r²SCAN with HSE06's shift gives non-crystalline SnGeSbTe (atomic ratio Sn:Ge:Sb:Te = 14:13:19:54) (remark: a learned potential made the glass; this method failed a lab check: Tauc gap, between like materials) a calculated optical band gap E$_g$ from the Tauc plot of 0.430 eV. r²SCAN+rVV10 gives non-crystalline SiC$_{0.124}$ (mass density 2.395 g cm⁻³) (remark: a learned potential made the glass) an E of 129 GPa, a bond length averaged over all bonds of 2.272 angstrom, a ΔE$_f$ of 0.279 eV atom⁻¹ and a pressure (p) of -1.5 GPa. r²SCAN+rVV10 predicts that amorphous Si20In10Te70 (remark: a learned potential made the glass) has a mass density (ρ) of 4.951 g/cm3, an E of 20.0 GPa, an average atomic coordination of 2.75, a bond length averaged over all bonds of 2.665 angstrom and a ΔE$_f$ of -0.0589 eV atom⁻¹. r²SCAN+D3 gives non-crystalline GeSbTe (atomic ratio Ge:Sb:Te = 22:6:72) (remark: a learned potential made the glass) a calculated energy gap excluding band tails of 0.89 eV.